compound, symmetry, case, functional, remark, result
trigonal KAsSeO₆, P312, "neutral Kᵢ, 27-atom cell", HSE06, -, computed widest gap in the density of states around EF 4.239 eV; computed HOMO-LUMO energy gap ΔEHL 0.000 eV
triclinic InGa₃TeSe₃, P1, -, HSE06+D3(BJ), -, computed widest gap in the density of states around EF 0.832 eV; computed HOMO-LUMO energy gap ΔEHL 0.832 eV
hexagonal In₂AlAs₃, P6₃mc, "Cd_{In} (site 1 of 2), 1 in 16", r2SCAN+D3(BJ), "doubtful: the moment doesn't fit the electron count, so bands are partly filled on this k-mesh", computed widest gap in the density of states around EF 0.629 eV; computed HOMO-LUMO energy gap ΔEHL 0.000 eV
monoclinic Fr₄IrO₄, C2/m, "neutral V_{Fr} (6-fold site), 36-atom cell", HSE06, not the ground state; doubtful, computed widest gap in the density of states around EF 1.501 eV; net spin magnetic moment per cell 11 μ_B